{"formula": "Cs2In3", "sg": "I4/mmm", "xc": "HSE06 + SOC", "thermopower S (undoped, T = 300 K) [uV/K]": -250, "thermopower S (undoped, T = 600 K) [uV/K]": -154, "thermopower S (undoped, T = 900 K) [uV/K]": -121}